* reaction Ru(C2H5)Cp(CO)2* → RuCp(CO)2* + C2H5* on Ru(10-11): RPBE//rev-vdW-DF2 energy of the transition state relative to the gas-phase reactant -0.02 eV
* *CH$_{3}$CH$_{2}$OH → *CH$_{3}$CHOH + *H on Mo(110) predosed with iodine to 5.3 atoms nm⁻², periodic surface cell of 1.12 square nanometres: optB88-vdW//rev-vdW-DF2 (remark: the same calculation in rev-vdW-DF2 missed its lab check on clean surfaces' barriers; the barrier may be too high, as the path starts above the reactants' lowest state) energy of the transition state relative to the gas-phase reactant 0.43 eV, energy of the transition state less that on the clean surface, both relative to the gas 0.66 eV